1. NaH, Na migration by the vacancy mechanism, rock-salt, charge -1: HSE06 migration barrier for the shortest hop (3.39 Å) 0.46 eV
2. delafossite copper scandium oxide in No. 166, scandium interstitial, at the allowed chemical potentials that minimize its formation energy: r2SCAN with HSE06 band edges formation energy ΔE_f with the Fermi level at the center of the bandgap 7.28 eV
3. Ca5Si2N6 in No. 12, missing nitrogen atom, 4i site at (0.36, 0, 0.07): r2SCAN with HSE06 band edges (remark: further charges may be stable) zero-phonon line for hole capture in charge state -1 2.46 eV, relaxation energy for hole capture in charge state -1 0.74 eV, ⟨ħω⟩ (h⁺ capture, initial q = -1) 66 meV, lower bound on the Huang–Rhys factor S for hole capture in charge state -1 11.1, classical barrier ΔE_b for non-radiative hole capture in the -1 charge state 1.00 eV, E_em (radiative h⁺ capture, initial charge -1) 1.72 eV
4. Ba4Zr3O10 in I4/mmm, O vacancy, site 4e at 0 0 0.07, in the growth that favours it most: r2SCAN with HSE06 band edges (remark: further charges may be stable) ΔE_f(q = +2) with the Fermi energy at the VBM -6.61 eV, ΔE_f(q = +1) with the Fermi energy at the VBM -3.08 eV, ΔE_f(q = 0) with the Fermi energy at the VBM 1.29 eV
5. Ge3Si in No. 115, (001) surface plane, outermost layer Ge, subsurface Ge and Si, from the bulk band edges: HSE06 ionization potential (IP) 4.8 eV
6. Ba2TeSe5 in No. 8, (001) surface plane, outermost layer Te, subsurface BaSe2, from the bulk band edges: r2SCAN+rVV10 ionization potential (IP) 4.3 eV
7. La5Ge2C2 in No. 55, (100) surface plane, outermost layer La, subsurface La and GeC: r2SCAN La surface-atom displacement along the outward normal, referenced to the slab center -0.11 Å
8. alpha-strontium aluminate, aluminum interstitial, at the allowed chemical potentials that minimize its formation energy: r2SCAN with HSE06 band edges (remark: further charges may be stable) ΔE_f(q = +3) with the Fermi energy at the VBM -9.28 eV, ΔE_f(q = +2) with the Fermi energy at the VBM -5.30 eV, ΔE_f(q = +1) with the Fermi energy at the VBM -1.35 eV